crystal	system	theory	r_B–H (bond cleaved in the reaction) [Å]	B-H MBO (bond broken on reaction)	V–H separation for the bond created by the reaction [Å]	MBO(V–H) for the bond formed during the reaction	B–O separation for the bond created by the reaction [Å]	MBO(B–O) for the bond formed during the reaction
an intermediate of the gas-phase addition VOCl3 + BH3 → VH(BH2O)Cl3	singlet, with both the old and the new bonds	ωB97X-D3(BJ)	1.29	0.56	1.87	0.38	1.55	0.65